Simulation summary

MgCdZnSe3 (space group Cm, #8), V_Zn^{×} defect, 36-atom cell by AM05 (remark: doubtful: the moment doesn't fit the electron count, so bands are partly filled on this k-mesh) => M_tot per cell 1.645 μB, maximum spin magnetic moment on a single atom 0.177 μB
Na2PbI4 (space group Cmmm), Ga substituting for Pb, 1 in 4 by rMS-RPBEl => M_tot per cell 1.002 μB, maximum spin magnetic moment on a single atom 0.323 μB
lithium manganese(III) oxide (space group Fddd, #70), Li_Mn^{×} defect, 32-atom cell by WC => M_tot per cell 4 μB, maximum spin magnetic moment on a single atom 3.524 μB
GdTlSe2 (space group R-3m), Hg substituting for Tl, 1 in 7 by PBEsol+U (remark: doubtful) => M_tot per cell 49 μB, maximum spin magnetic moment on a single atom 6.879 μB
Cs3Rb2AuBi2 (space group R-3m, #166), V_Rb^{×} defect, 32-atom cell by r²SCAN+D4 => M_tot per cell 0.959 μB, maximum spin magnetic moment on a single atom 0.051 μB
Na2PdO3 (space group C2/m), neutral Pd vacancy, 36-atom cell by r2SCAN => M_tot per cell 4 μB, maximum spin magnetic moment on a single atom 0.560 μB
Al6P2As3Sb (space group P3m1), Sn substituting for As (site 3 of 3), 1 in 9 by r²SCAN+D3(BJ)-ATM (remark: doubtful) => M_tot per cell 0.250 μB, maximum spin magnetic moment on a single atom 0.037 μB
CuCdAlS3 (space group Cm), neutral Cd vacancy, 36-atom cell by LDA (remark: doubtful: the moment doesn't fit the electron count, so bands are partly filled on this k-mesh) => M_tot per cell 0.670 μB, maximum spin magnetic moment on a single atom 0.060 μB
ScInTe3 (space group Cc, #9), Mn_Sc defect, 1 in 6 by PBEsol (remark: doubtful: the moment doesn't fit the electron count, so bands are partly filled on this k-mesh) => M_tot per cell 4.147 μB, maximum spin magnetic moment on a single atom 4.375 μB
Cs2TlTiCl6 (space group R-3), neutral Tl interstitial, 30-atom cell by r²SCAN+rVV10 => M_tot per cell 4 μB, maximum spin magnetic moment on a single atom 1.321 μB
TaVO5 (space group P4/nmm), neutral V vacancy, 28-atom cell by LDA => M_tot per cell 5 μB, maximum spin magnetic moment on a single atom 0.955 μB
SnSi5Ge6 (space group P2, #3), Si_i^{×} defect, 24-atom cell by r2SCAN (remark: doubtful) => M_tot per cell 0.327 μB, maximum spin magnetic moment on a single atom 0.022 μB